DFT-LDA gives MgBiO3 (space group R-3) a formation energy of -1.68 eV/atom.

DFT (PBEsol) predicts that MoIr2Zn (space group P4/mmm) has a volume of 14.0 Å³/atom.

r2SCAN meta-GGA predicts that Ca2PtSe (space group R-3m) has a hole mass (harmonic mean over directions) of 0.310 m_e.

r2SCAN meta-GGA gives Be4IrGa (space group F-43m) a lowest optical phonon at the zone centre (negative if imaginary) of 182.4 cm⁻¹, a mean lattice thermal conductivity at 300 K of 22.43 W/(m K) and a mean lattice thermal conductivity at 300 K with a single isotope of each element of 22.67 W/(m K).